DFT results

r2SCAN+U+rVV10 predicts that VMn$_5$Cl$_{12}$ in C2/m has a m$_e$* along b of 1.2 m₀ and an effective mass of electrons along the crystallographic a axis of 1.2 m₀.
r2SCAN+rVV10 predicts that Cs2Pb2TeS2 in C2/m has an electron m* at 25° relative to [101] of 0.37 m₀, a m$_e$* along b of 0.44 m₀ and an electron m* at 5° relative to [10$\bar{1}$] of 1.2 m₀.
r²SCAN gives InNaCl$_2$F$_2$ in P2/c an electron m* at 10° relative to [101] of 0.60 m₀ and an electron effective mass perpendicular to that direction of 0.56 m₀.
r2SCAN+rVV10 gives C$_{13}$H$_{10}$Cl$_2$N$_2$O in C2/c an electron m* at 20° relative to the a–b plane normal of 1.5 m₀, a m$_e$* along b of 2.8 m₀ and an electron m* at 2° relative to [10$\bar{1}$] of 4.2 m₀.
r²SCAN predicts that AcFeIO6 in P312 has an in-plane electron effective mass m*$_{ab}$ of 2.4 m₀.
r²SCAN gives antiferroelectric sodium cyanide in Pmmn an effective mass of electrons along the crystallographic a axis of 0.91 m₀, a m$_e$* along b of 3.6 m₀ and an electron m* (∥ c) of 9.7 m₀.
r²SCAN gives ScRbCs$_2$F$_6$ in I4/m an in-plane electron effective mass m*$_{ab}$ of 0.47 m₀ and an electron m* (∥ c) of 0.52 m₀.
r2SCAN+rVV10 predicts that Ta$_3$SBr$_6$Cl in P3m1 has an in-plane electron effective mass m*$_{ab}$ of 6.4 m₀ and an electron m* (∥ c) of 1.3 m₀.
r²SCAN predicts that ScTbNa$_2$Se$_4$ in P2/m has a m$_e$* along b of 0.56 m₀, an effective electron mass at 4° to the a direction of 0.69 m₀ and an electron m* at 4° relative to the a–b plane normal of 1.2 m₀.
r2SCAN+rVV10 predicts that Rb3Zr2P5S18 in Cc has a m$_e$* along b of 1.7 m₀ and an effective mass of electrons along the crystallographic a axis of 1.8 m₀.
r2SCAN+U predicts that Ta$_2$MnZn$_2$O$_8$ in C2/c has an electron effective mass m$_e$* at 14° from c of 2.3 m₀, an electron effective mass at 14° from the normal to the bc plane of 7.2 m₀ and a m$_e$* along b of 14 m₀.
r2SCAN+rVV10 predicts that MoWSeS$_3$ in P$\bar{6}$m2 has an in-plane electron effective mass m*$_{ab}$ of 0.45 m₀.